Formula  Symmetry  Case  Method  Remark  Result
c-In2O3  -  vacant In site (VIn), charge +1, spin 1, on the In site with 6 O at a mean 2.19 Å, about C1 symmetry, nucleus: In with 5 O at 2.10 to 2.19 Å, 4.58 Å from the atom with the most spin, mean of 2 alike  HSE06 hybrid DFT  a lower, rearranged state exists; the state is in doubt; the isotropic part lacks core polarization  ¹¹⁵In isotropic hyperfine constant -14.6 MHz; axial hyperfine parameter b for indium-115 (with A∥ = a + 2b) 0.35 MHz
3C-SiC  F-43m  vacancy of C next to a vacancy of C, 3C polytype, charge +1, spin 1/2, about Cs symmetry, nucleus: Si with 2 C at 2.02 Å and 3 Si at 2.38 to 2.63 Å, 2.63 Å from the atom with the most spin  PBEsol on HSE06 geometries  the isotropic part lacks core polarization  ²⁹Si isotropic hf coupling (Axx + Ayy + Azz)/3 33.3 MHz; ²⁹Si dipolar hyperfine coupling T (A∥ = a_iso + 2T) -6.57 MHz
bare amorphous Al2O3  -  reaction Al* + ZrCl4(g) → [1 Zr in Al's place, with 1 Cl adsorbed]* + AlCl3(g) at a top Al atom (originally bonded to 3 O), 1.11 nm² cell  ωB97M-V//r²SCAN+rVV10  not checked against measurements; one patch of a glass that a learned potential made  energy change of the conversion reaction -0.16 eV
gas-phase dissociation Si(allyl)H3⁺ → Si(allyl)H2⁺ + H  -  -  ωB97M-V//ωB97X-D3(BJ)  not checked against measurements  ΔE of dissociation at 0 K 1.51 eV
reaction SnClBr2(g) + e⁻ → SnClBr⁺(g) + Br(g) + 2e⁻  -  -  PBE0-D3(BJ)//ωB97X-D3(BJ)  not checked against measurements  reaction threshold energy from thermochemistry at 0 K 11.09 eV
ring-C6 adsorbed on Si-terminated C54-TiSi2(111)  -  ring-C6: a ring of bare carbon atoms  rev-vdW-DF2  this method missed its lab check; the surface itself rearranges  formation energy (reference species: CH4(g), H2(g)) 10.65 eV
Ta2AlC  P63/mmc  interstitial Co  RPBE on r²SCAN geometries  not checked against measurements  impurity formation energy of Co with μ_Co = E_bulk(Co) 0.66 eV
amorphous InGaZnO4  -  O atom (bonded to 3 In and 1 Ga; 3.48 Å from the defect) at an O vacancy holding one H (charge -1; as H on metal; the missing O was bonded to 1 In, 1 Ga and 2 Zn; nearest metals Zn at 1.9 Å, Zn at 2.1 Å, In at 2.7 Å, Ga at 2.7 Å and Zn at 3.1 Å)  r2SCAN meta-GGA  not checked against measurements; a learned potential made the glass; metals trap two of the electrons, and in HSE06 such forms are almost never as stable as charge +1; without the cell's charged background, about 0.2 eV higher per unit of positive charge; with the core hole its sign may differ  initial-state O 1s core-level shift (CLS) from the mean O binding energy in the defect-free film 0.16 eV; initial-state contribution to the O 1s binding energy shift, referenced to the same atom with no defect present 0.04 eV
NbCl5 adsorbed on Si(100)-(2×1), with one Cl on each dimer atom  -  coverage 0.85 per nm², intact  RPBE-D3//r²SCAN+rVV10  not checked against measurements  electronic adsorption energy ΔE_ads, exothermic negative -0.29 eV
clean Ru(0001)  -  C atom (in C6H18N3Sn; bonded to 3 H and N; one of 6 alike) of reacted Sn(NMe2)4 (split into C6H18N3Sn (on Ru) and C2H6N (on Ru)), adsorbed at an areal density of 0.99/nm²  PBEsol ΔSCF on r²SCAN+rVV10 geometries  not checked against measurements; other products may be lower  C 1s core-level shift (CLS) from C bonded to 3 H and one N in the isolated Sn(NMe2)4 molecule, aligned to the vacuum level by adding the adsorbate-free slab's work function -0.55 eV
SiO2 on the Si3N4 substrate  -  N vacancy (charge +1; 5.8 Å into the amorphous Si3N4 from the interface; nearest its centre are Si at 1.6 Å, Si at 1.6 Å and N at 2.5 Å) in a stack  PBEsol on HSE06 geometries  atoms' shifts narrowly missed their lab check; one small model of the interface; atoms move off their sites  defect-induced initial-state N 1s core-level shift for one atom 3.2 Å from the defect center 0.24 eV; defect-induced initial-state N 1s core-level shift for one atom 3.3 Å from the defect center -0.36 eV; defect-induced initial-state N 1s core-level shift for one atom 3.4 Å from the defect center 0.00 eV; defect-induced initial-state Si 2p core-level shift for one atom 3.4 Å from the defect center 0.04 eV; defect-induced initial-state N 1s core-level shift for one atom 3.7 Å from the defect center 0.10 eV
Al(N(CH3)2)(Me-amd) adsorbed on Al/Co-terminated CoAl(110)  -  Me-amd: N,N'-dimethylacetamidinate  rev-vdW-DF2  -  C-C bond length of the adsorbed species 1.49 Å
bare TiN(100) surface  -  reaction Ru(tmm)(CO)3 → Ru(tmm)(CO)2* + CO* (Ru(tmm)(CO)3 = tricarbonyl(trimethylenemethane)ruthenium) at a full inhibitor layer of butylphosphonic acid (bound by BuPO3H2 → PC4H10O3* + ½ H2; 5.6 per nm²), less one molecule per cell,, in-plane cell area 1.78 nm²  rev-vdW-DF2//r²SCAN+rVV10  not checked against measurements; from a constrained structure, not a true saddle  ETS relative to the separated reactants 3.77 eV; reaction barrier from the adsorbed state 4.21 eV; increase in TS energy caused by the inhibitor, relative to the uninhibited surface, each at its best site 4.07 eV
ferroelectric orthorhombic HfO2  -  Mo at the Hf position (MoHf)  DD-RSH-CAM  -  zero-phonon line (ZPL) for electron capture at q = +1 4.14 eV; Franck-Condon shift dFC for capture of an electron by a center of charge +1 1.08 eV; average phonon energy for electron capture in charge state +1 81 meV; Huang–Rhys factor S (lower bound, electron capture, q = +1) 13.3; classical nonradiative multiphonon (NMP) barrier for electron capture in charge state +1 2.17 eV; vertical emission energy for radiative electron capture by the +1 state 3.06 eV
gaseous Cd(OH)2  -  name: dihydroxocadmium  PBE0-D3(BJ)//ωB97X-D3(BJ)  not checked against measurements  vertical ionisation energy (VIE) 10.34 eV; adiabatic ionisation energy 10.19 eV; electron affinity (vertical) 0.23 eV; adiabatic electron affinity 0.69 eV; vertical electron detachment energy of the anion 1.57 eV
Cl interstitial in amorphous In-Ga-O (In:Ga = 3:1)  -  site where it relaxes to chloride at q = -1, with Cl–In bonds of 2.56 and 2.63 Å, Fermi level at the CBM, referenced to ½Cl2  HSE06 hybrid DFT  a learned potential made the glass; not checked against measurements; one site in one model  formation energy in charge state -1 0.12 eV
gas-phase reaction GeH4 + H2S → GeH3(SH) + H2  -  -  r²SCAN-D4//PBE0-D3(BJ)  not checked against measurements; the barrier from the reactants' complex may be much higher  enthalpy of activation at 298 K (one step, relative to separated reactants) 200.2 kJ/mol
amorphous In-Ga-Zn-O (In:Ga:Zn = 3:1:1)  -  O atom (neighbours Zn at 1.98 Å (which has 5 O), Zn at 2.05 Å (5 O), In at 2.08 Å (5 O), In at 2.46 Å (6 O)), melt-quench model no. 1, without defects  HSE06 ΔSCF on r²SCAN geometries  not checked against measurements; a learned potential made the glass  ΔEB(O 1s) with respect to the pristine-film O average -0.35 eV
V2H  C2/m  r2SCAN cell and atomic positions, with c > a > b  r2SCAN meta-GGA  the lattice has imaginary phonons at 295 K in one or more functionals  ⟨vF⟩ 4.53 ×10⁵ m/s
slab model of the orthorhombic Pca21 ZrO2 (111) surface (free-standing, 5 cation layers)  -  polar c axis, 1×2 supercell, 3 F⁻ adsorbed on the positive surface and as many O replaced by F on the negative surface per 92 Å² cell  r²SCAN+rVV10  not checked against measurements  average M–F_2c bond length on the negative polar face 2.18 Å; average Bader charge of F bonded to 2 cations at the negative polar face -0.79 e; average M–O_2c bond length on the negative polar face 2.00 Å; average Bader charge of O bonded to 2 cations at the negative polar face -1.27 e; average M–O_3c bond length on the negative polar face 2.16 Å; average Bader charge of O bonded to 3 cations at the negative polar face -1.33 e
OH-terminated amorphous SiO2 (4.1 OH nm⁻²)  -  etch step (*O)SiCl3 + HCl(g) + H2O(g) → *OH + H2O(g) + SiCl4(g) (HCl breaking the last Si-O back bond, with H2O as the proton's relay; once the site has reacted with 2 HCl), Si site with initial bond lengths Si-O 1.61 Å and Si-Cl 2.01, 2.03, 2.04 Å, breaking the 1.61 Å bond, 1.45 nm² cell  RPBE//r²SCAN+rVV10  not checked against measurements; a proton is already shared or passed in the adsorbed state; one patch of a glass that a learned potential made; one site of one small amorphous model; the surface is metastable, as it has a lower form  combined adsorption energy E_ads of both molecules in the pre-reaction complex (negative if favourable) -0.38 eV
clean Au(111)  -  ordered monolayer of the phosphonic acid C10H6F17O3P (R-PO(OH)2 → RPO3H* + ½ H2, R = 1H,1H,2H,2H-perfluorodecyl)  r²SCAN+rVV10 on rev-vdW-DF2 geometries  not checked against measurements; without the herringbone reconstruction; a small difference, which magnifies errors  differential reaction energy per molecule from 2.29 to 2.75 molecules/nm² (negative = favorable) -1.6 eV; differential reaction energy per molecule from 2.75 to 3.43 molecules/nm² (negative = favorable) -1.6 eV
adlayer of cod on Si-terminated PtSi(011) (axes b < a < c)  -  1.58 nm² cell, cod: 1,5-cyclooctadiene  RPBE//rev-vdW-DF2  not checked against measurements; the surface itself rearranges; a forced packing, past saturation  coverage-averaged adsorption energy at 4.4/nm², per adsorbate, negative when stable 2.31 eV
bare Mo(110)  -  reaction [C2H5O]* + HfCl4 → Cl* + [C2H5O]HfCl3 at a full inhibitor layer of ethanol (bound by EtOH → C2H5O* + ½ H2; 5.9 per nm²), less one molecule per cell,, 1.54 nm² cell, gas at 10 Pa  transition-state theory on optB88-vdW//r²SCAN+rVV10  not checked against measurements; the reference layer relaxed to a lower form; with estimated vibrations  Arrhenius activation energy for desorption of the gaseous product at 250 °C 1.01 eV; log10 of the desorption rate constant of the gaseous product in s⁻¹ at 250 °C 9.2
bond-breaking step that turns adsorbed CH3CCH2 into adsorbed CH2CCH2 plus hydrogen adatom on Al/Ir-terminated IrAl(110)  -  -  optB88-vdW//rev-vdW-DF2  the same calculation in rev-vdW-DF2 missed its lab check  transition-state energy relative to the adsorbed reactant 0.71 eV
wurtzite GaN with In on 16.7% of the cation sites  -  (0001) film at +1% biaxial strain, one quasi-random Ga40In8N48 cell  r2SCAN meta-GGA  the same calculation in r2SCAN+rVV10 missed its lab check  ordinary component of the high-frequency dielectric tensor, E ⊥ c 5.82; high-frequency dielectric constant parallel to the c axis 5.92
amorphous In-Ga-Zn-O (In:Ga:Zn = 5:1:6)  -  Zn atom (bonded to 4 O; 2.95 Å from the defect) at interstitial H (charge -1; as a hydroxyl; nearest metals Zn at 2.3 Å, Zn at 2.4 Å, Zn at 2.8 Å, Zn at 2.8 Å and In at 2.8 Å)  r2SCAN meta-GGA  such values missed their lab check; a learned potential made the glass; it may ionize in a larger cell; metals trap two of the electrons, and in HSE06 such forms are almost never as stable as charge +1; includes a lasting rearrangement of the glass  ⁶⁷Zn C_Q 25.2 MHz; EFG tensor asymmetry 0.59
CH2CH* -> CH2C* + H* on RhSi(011) with the MnP structure, Si-terminated, in the b < a < c setting  -  -  optB88-vdW//rev-vdW-DF2  not checked against measurements  ΔE_rxn (species adsorbed separately) 0.64 eV
process NiCl2(AsH3)(g) + e⁻ → NiCl(AsH3)(g) + Cl⁺(g) + 2e⁻  -  -  B2GP-PLYP-D3(BJ)//ωB97X-D3(BJ)  not checked against measurements; the double hybrid and the other functionals disagree  reaction threshold energy from thermochemistry at 0 K 15.26 eV
Nb  Im-3m  substitutional Y atom (YNb)  RPBE + defect scattering theory  -  specific residual resistivity (dilute limit) 3.70 μΩ cm per at.%
Ir(CH2CHCH2)(CH2CCH2)(a) → Ir(CH2CHCH2)(a) + CH2CCH2(a) on the iridium (111) surface  -  -  rev-vdW-DF2  this method puts whole depositions too far uphill  ΔE_rxn (species adsorbed separately) 0.07 eV
gaseous HfHF2  -  name: difluorohydridohafnium  binary-encounter-Bethe (BEB) theory on Hartree-Fock orbitals with an ωB97M-V threshold  not checked against measurements; Hartree-Fock's electronic state may differ from DFT's  Maxwellian electron-impact ionization rate coefficient at Te = 2 eV 2.8e-16 m³/s; Maxwellian electron-impact ionization rate coefficient at Te = 3 eV 1.7e-15 m³/s; Maxwellian electron-impact ionization rate coefficient at Te = 5 eV 9e-15 m³/s; Maxwellian electron-impact ionization rate coefficient at Te = 10 eV 4.3e-14 m³/s